Simulation summary

Compound & Space group & Case & Method & Remark & Result \\
\hline
indium gallium oxide (InGaO3) & #62 & - & LDA & - & shear modulus of elasticity 87 GPa; modulus of elasticity in tension 230 GPa \\
monoclinic NbSmO4 & - & - & r²SCAN & - & volumetric mass density 6.57 g/cc; signed distance to the hull of all other phases (positive above) -125 meV per atom \\
Ca2NiHfO6 & P21/c & - & r²SCAN & - & ΔHf -2.74 eV atom⁻¹ \\
iron scandium vanadium oxide (FeSc4V3O16) & #115 & - & r2SCAN+U & - & volumetric mass density 3.81 g/cc; signed distance to the hull of all other phases (positive above) 81 meV per atom \\
Os-Ir compound OsIr2 & #164 & - & r2SCAN+rVV10 & - & volumetric mass density 22.67 g/cc; signed distance to the hull of all other phases (positive above) 14 meV per atom; cohesive energy Ec 7.92 eV atom⁻¹; DOS at the Fermi level 0.76 per eV per atom \\
I-WCu2S4 & - & - & DD-r2SCANH with spin-orbit coupling & - & Eg^dir − Eg (DD-r2SCANH) 0.35 eV \\
ordered ScTe0.5S0.5 (10-14) surface & #166 & - & r²SCAN & - & surface energy σ 0.53 J/m^2 \\
titanium bismuth antimonide (Ti2BiSb3) & #42 & (111) face & r²SCAN & - & surface energy σ 0.85 J/m^2 \\
titanium indium boride (Ti5In2B8) & #164 & - & r²SCAN & - & volumetric mass density 5.64 g/cc; signed distance to the hull of all other phases (positive above) 48 meV per atom; cohesive energy Ec 6.08 eV atom⁻¹; DOS at the Fermi level 0.32 per eV per atom \\
chromium aluminum carbide (Cr3Al2C) & #213 & - & HSE & - & theoretical band-gap energy 0.00 eV \\
Cu12Bi20Y2KO24Se10 & #25 & - & r2SCAN+rVV10 & - & theoretical band-gap energy 0.00 eV \\
V-Mn-Co compound VMn3Co4 & #229 & (310) face & r²SCAN & - & surface energy σ 2.67 J/m^2 \\
TcIn23Sc7MgS48 & #146 & - & r²SCAN & - & mean atomic volume 21.9 Å^3/atom \\
In2ZnSiAs4 & #82 & Vac_Zn[0] defect & r2SCAN with the RPA's correction & - & RPA-corrected E_f(V_Zn) 2.68 eV \\
YScGe3 & P63/mmc & - & r²SCAN & - & mean atomic volume 21.1 Å^3/atom \\
HgLi2GeO4 & #31 & H_i defect & the study of a defect in DD-RSH-CAM (with r2SCAN's lattice and size correction) & - & ΔE_form(H_i, q = +1, EF = E_VBM) from DD-RSH-CAM with a H2(g) reservoir -3.00 eV \\
palladium germanide (Pd5Ge2) & #15 & - & r²SCAN & - & volumetric mass density 10.46 g/cc; signed distance to the hull of all other phases (positive above) 49 meV per atom; cohesive energy Ec 4.47 eV atom⁻¹; DOS at the Fermi level 0.30 per eV per atom \\
Gd2Ge2O7 & #12 & - & HSE & - & maximum local magnetic moment 6.87 μB; volume magnetization μ0M 0.00 T; ferromagnetic stabilization energy relative to the lowest competing magnetic order -1 meV per magnetic atom \\
nickel zinc telluride (Ni7Zn4Te2) & #99 & - & r²SCAN & the magnetic order is undecided & magnetic moment per atom 0.00 Bohr magnetons per atom \\
ScNbFeAl3 & Cm & (20-1) surface & r²SCAN & - & surface energy σ 1.74 J/m^2 \\
indium gallium sulfide (InGa2S3) & #15 & - & HSE & - & theoretical band-gap energy 2.30 eV \\
MnBi7GdGe7Te20 & #8 & - & r2SCAN+rVV10 & - & theoretical band-gap energy 0.89 eV \\
WLaCaLiO6 (10-1) surface & #2 & - & r²SCAN & - & surface energy σ 0.90 J/m^2 \\
titanium zinc carbide (Ti3ZnC) & #221 & - & r²SCAN & - & magnetic moment per atom 0.00 Bohr magnetons per atom \\